Computed values

Formula & Symmetry & Case & Functional & Remark & Result \\
\hline
orthorhombic Ga$_{2}$NiSc & #63 & r2SCAN structure, axes a < c < b & r2SCAN + SOC & - & product ρλ of resistivity and mean free path (constant mean free path, along a) 11.3 ×10⁻¹⁶ Ω m²; product ρλ of resistivity and mean free path (constant mean free path, along b) 18.4 ×10⁻¹⁶ Ω m²; product ρλ of resistivity and mean free path (constant mean free path, along c) 20.2 ×10⁻¹⁶ Ω m²; product ρλ of resistivity and mean free path (constant mean free path, from the conductivity's mean over directions) 15.6 ×10⁻¹⁶ Ω m² \\
cubic NiAl (nickel monoaluminide) & #221 & (3 -1 1) surface, unreconstructed, vicinal to Al-ended (100), third lowest-energy edge termination in PBEsol at midway chemical potentials, whose least coordinated atom is Al with 4 neighbours, with 1 more Al atom per period than the crystal and its terraces would have & LDA on rescaled PBEsol geometries & not checked against measurements & work function 4.5 eV \\
gaseous ZrF2Cl2 & - & name: dichlorodifluorozirconium & ωB97X-D3(BJ) & - & Hirshfeld charge on the Zr atom 0.85 e; Hirshfeld charge on each F atom -0.25 e; Hirshfeld charge on each Cl atom -0.18 e \\
wurtzite AlN with Mg on 12.5% of the cation sites and compensating vacancies on 4.17% of the N sites & - & stress-free, one quasi-random Al42Mg6N46 cell, single domain & HSE06 hybrid DFT & not checked against measurements & piezoelectric constant e33 1.68 C/m²; piezoelectric constant e31 -0.59 C/m²; piezoelectric constant e15 -0.35 C/m²; piezoelectric constant e31,f of a clamped film -1.18 C/m² \\